Calculated properties

Task: estimate the r2SCAN meta-GGA result for La2MnZrS6 in No. 14.
Answer: K_0 75 GPa

Q: What does r2SCAN meta-GGA give for La4RhZn in No. 216?
A: The elastic tensor component C11 is 65.9 GPa, the elastic tensor component C12 is 37.4 GPa and the elastic tensor component C44 is 17.3 GPa.

Q: What does r2SCAN meta-GGA give for Ni4GaP in Pmc21?
A: The ΔE_f is -0.41 eV per atom.

Q: What does r2SCAN meta-GGA give for Ti3TaAl2 in No. 164?
A: The CIELAB lightness is 78, the CIE a* is 1, the yellowness (b*) is 1 and the C* (CIELAB color) is 1.